DFT-r2SCAN predicts that Al₈LaPd₄ in No. 139 has an electric field gradient Vzz at La of 5.21 ×10²¹ V/m², an EFG asymmetry parameter η at the La site of 0.00, a modulus of the lanthanum nuclear quadrupole coupling e²Qq/h of 26.0 MHz, a highest NQR transition frequency for La of 5.56 MHz, an electric field gradient Vzz at Pd of -5.65 ×10²¹ V/m² and an EFG asymmetry parameter η at the Pd site of 0.39.
DFT-r2SCAN predicts that LaP₂Rh₅Sn in No. 123 has an electric field gradient Vzz at P of -3.47 ×10²¹ V/m² and an EFG asymmetry parameter η at the P site of 0.00.
DFT-r2SCAN gives AgMgZr₄ in No. 123 an electric field gradient Vzz at Mg of -1.20 ×10²¹ V/m², an EFG asymmetry parameter η at the Mg site of 0.00, a modulus of the magnesium nuclear quadrupole coupling e²Qq/h of 5.78 MHz, a highest NQR transition frequency for Mg of 1.73 MHz, an electric field gradient Vzz at Ag of -4.62 ×10²¹ V/m² and an EFG asymmetry parameter η at the Ag site of 0.00.
DFT-r2SCAN gives AlCr₅Se₈ in No. 216 an electric field gradient Vzz at Al of 0.00 ×10²¹ V/m².
DFT-r2SCAN predicts that Sn5O(PO4)6 in R-3 has an electric field gradient Vzz at P of 2.33 ×10²¹ V/m² and an EFG asymmetry parameter η at the P site of 0.71.
DFT-r2SCAN gives Y3In2Ga2 in C2/m an electric field gradient Vzz at In of -7.69 ×10²¹ V/m², an EFG asymmetry parameter η at the In site of 0.54, a modulus of the indium nuclear quadrupole coupling e²Qq/h of 144 MHz, a highest NQR transition frequency for In of 23.4 MHz, an electric field gradient Vzz at Ga of 3.09 ×10²¹ V/m² and an EFG asymmetry parameter η at the Ga site of 0.41.
DFT-r2SCAN gives InLaRh in No. 189 an electric field gradient Vzz at La of 5.98 ×10²¹ V/m², an EFG asymmetry parameter η at the La site of 0.39, a modulus of the lanthanum nuclear quadrupole coupling e²Qq/h of 29.8 MHz, a highest NQR transition frequency for La of 6.28 MHz, an electric field gradient Vzz at In of 3.81 ×10²¹ V/m² and an EFG asymmetry parameter η at the In site of 0.05.
DFT-r2SCAN gives GeNi₈Si₂ in No. 71 an electric field gradient Vzz at Ge of -1.68 ×10²¹ V/m², an EFG asymmetry parameter η at the Ge site of 0.12, a modulus of the germanium nuclear quadrupole coupling e²Qq/h of 7.94 MHz, a highest NQR transition frequency for Ge of 1.32 MHz, an electric field gradient Vzz at Si of -0.87 ×10²¹ V/m² and an EFG asymmetry parameter η at the Si site of 0.79.